First-principles data

When gaseous PbBr (name: lead monobromide) is calculated with CCSD(T)//ωB97X-D3(BJ) (remark: not checked against measurements), the vertical ionization energy is 7.35 eV, the adiabatic ionization energy is 7.30 eV, the vertical electron affinity is 1.14 eV, the adiabatic electron affinity is 1.31 eV and the anion vertical detachment energy is 1.36 eV. We ran r2SCAN-D4//ωB97X-D3(BJ) on gaseous Hf(NEt2)4 (name: tetrakis(diethylamido)hafnium) (remark: not checked against measurements) and found that its vertical ionization energy is 6.41 eV and its adiabatic ionization energy is 6.41 eV. When gaseous OsOF4 (name: tetrafluorooxoosmium) is calculated with PBE0-D3(BJ)//ωB97X-D3(BJ) (remark: not checked against measurements), the vertical ionization energy is 11.23 eV, the adiabatic ionization energy is 10.89 eV, the vertical electron affinity is 2.50 eV, the adiabatic electron affinity is 3.28 eV and the anion vertical detachment energy is 3.94 eV. When gaseous MoCl3(OiPr) (name: trichloro(isopropoxo)molybdenum) is calculated with r2SCAN-D4//ωB97X-D3(BJ) (remark: not checked against measurements), the vertical ionization energy is 7.89 eV, the adiabatic ionization energy is 7.63 eV, the vertical electron affinity is 1.14 eV, the adiabatic electron affinity is 2.12 eV and the anion vertical detachment energy is 2.88 eV. We ran B2GP-PLYP-D3(BJ)//ωB97X-D3(BJ) on gaseous Rh(OAc)2 (name: bis(acetato)rhodium) (remark: not checked against measurements) and found that its vertical ionization energy is 8.76 eV, its vertical electron affinity is 1.66 eV, its adiabatic electron affinity is 1.74 eV and its anion vertical detachment energy is 1.92 eV. When gaseous Si(NH2)(OMe)2 (name: amidodimethoxosilicon) is calculated with ωB97M-V//ωB97X-D3(BJ) (remark: not checked against measurements), the vertical ionization energy is 7.45 eV, the adiabatic ionization energy is 5.69 eV, the vertical electron affinity is 0.45 eV, the adiabatic electron affinity is 1.32 eV and the anion vertical detachment energy is 2.16 eV. We ran B2GP-PLYP-D3(BJ)//ωB97X-D3(BJ) on gaseous SiH2(AsH3) (name: (arsine)dihydridosilicon) (remark: not checked against measurements) and found that its vertical ionization energy is 7.97 eV and its adiabatic ionization energy (the cation is rearranged) is 6.99 eV. We ran PBE0-D3(BJ)//ωB97X-D3(BJ) on gaseous Se(NH2) (name: amidoselenium) (remark: not checked against measurements) and found that its vertical ionization energy is 8.68 eV, its adiabatic ionization energy is 8.59 eV, its vertical electron affinity is 0.79 eV, its adiabatic electron affinity is 1.26 eV and its anion vertical detachment energy is 1.56 eV. We ran CCSD(T)//ωB97X-D3(BJ) on gaseous RuF3 (name: ruthenium trifluoride) (remark: not checked against measurements) and found that its vertical ionization energy is 10.90 eV, its vertical electron affinity is 2.55 eV, its adiabatic electron affinity is 3.11 eV and its anion vertical detachment energy is 3.89 eV. We ran r2SCAN-D4//ωB97X-D3(BJ) on gaseous As(SiH3)2 (name: bis(silyl)arsenic) (remark: not checked against measurements) and found that its vertical ionization energy is 8.92 eV, its adiabatic ionization energy (the cation is rearranged) is 8.03 eV, its vertical electron affinity is 1.91 eV, its adiabatic electron affinity is 2.16 eV and its anion vertical detachment energy is 2.33 eV. When gaseous GaMe2(OiPr) (name: isopropoxodimethylgallium) is calculated with r2SCAN-D4//ωB97X-D3(BJ) (remark: not checked against measurements), the vertical ionization energy is 8.97 eV, the adiabatic ionization energy is 8.35 eV, the adiabatic electron affinity is 0.16 eV and the anion vertical detachment energy is 1.05 eV. When gaseous ZrEtCl (name: chloro(ethyl)zirconium) is calculated with r2SCAN-D4//ωB97X-D3(BJ) (remark: not checked against measurements; a ground state's spin is unsure), the vertical ionization energy is 6.54 eV, the adiabatic ionization energy is 6.38 eV, the vertical electron affinity is 0.60 eV and the adiabatic electron affinity is 0.70 eV. When gaseous CH2FCHF2 (name: 1,1,2-trifluoroethane) is calculated with PBE0-D3(BJ)//ωB97X-D3(BJ), the vertical ionization energy is 12.33 eV and the adiabatic ionization energy is 11.23 eV. We ran CCSD(T)//ωB97X-D3(BJ) on gaseous Ir(OMe)2 (name: dimethoxoiridium) (remark: not checked against measurements; a ground state's spin is unsure) and found that its vertical ionization energy is 8.20 eV, its adiabatic ionization energy is 7.28 eV, its vertical electron affinity is 1.07 eV and its adiabatic electron affinity is 1.71 eV. We ran B2GP-PLYP-D3(BJ)//ωB97X-D3(BJ) on gaseous GeMe3(OSiH3) (name: trimethyl(siloxy)germane) (remark: not checked against measurements) and found that its vertical ionization energy is 10.07 eV and its adiabatic ionization energy is 9.17 eV. We ran ωB97M-V//ωB97X-D3(BJ) on gaseous GaCl2I (name: dichloroiodogallium) and found that its vertical ionization energy is 10.22 eV.